| Crystal | Space group | Case | Theory | Change in cell volume induced by one extra sodium atom [Å^3] | Total magnetic moment of the cell with one extra Na atom relative to the pristine cell [Bohr magnetons] |
|---|---|---|---|---|---|
| monoclinic Ba₂Zn₂P₃ | No. 12 | Na interstitial defect | r2SCAN+rVV10 | 10.1 | 0.00 |
| wadsleyite (Mg2SiO4) | Imma | interstitial Na | r²SCAN | 20.4 | 0.00 |
| cubic Sr₄Bi₆O₁₉ | No. 197 | Na interstitial defect | r²SCAN | 12.3 | 0.00 |